{"formula": "orthorhombic TiWAl2", "sg": "No. 47", "xc": "rev-vdW-DF2", "near-Fermi-level density of states (DOS, window half-width ≈ 0.2 eV) [states/eV per atom]": 0.525, "Fermi velocity averaged over the Fermi surface [10⁵ m/s]": 4.162}
{"formula": "L12 TiCo3", "xc": "GGA-PBEsol", "near-Fermi-level density of states (DOS, window half-width ≈ 0.2 eV) [states/eV per atom]": 1.324, "Fermi velocity averaged over the Fermi surface [10⁵ m/s]": 2.307, "spin polarization ratio near the Fermi energy [%]": -42.18, "largest local spin magnetic moment μ_spin [μ_B]": 0.914}
{"formula": "hexagonal VMoN2", "sg": "No. 187", "case": "uniaxially strained by +1.5% along [11-20], zero transverse strain", "xc": "GGA-PBE", "near-Fermi-level density of states (DOS, window half-width ≈ 0.2 eV) [states/eV per atom]": 0.506, "Fermi velocity averaged over the Fermi surface [10⁵ m/s]": 3.975, "E(ε) − E(0) [meV/atom]": 3.828, "σ (uniaxial, tension positive) [GPa]": 8.879}
{"formula": "rhombohedral LuNiFeO4", "sg": "No. 160", "case": "biaxially strained by +3.6% in the (0001) plane, cell otherwise fixed", "xc": "GGA-PBE", "remark": "doubtful", "near-Fermi-level density of states (DOS, window half-width ≈ 0.2 eV) [states/eV per atom]": 0.861, "spin polarization ratio near the Fermi energy [%]": 1.85, "E(ε) − E(0) [meV/atom]": 30.05}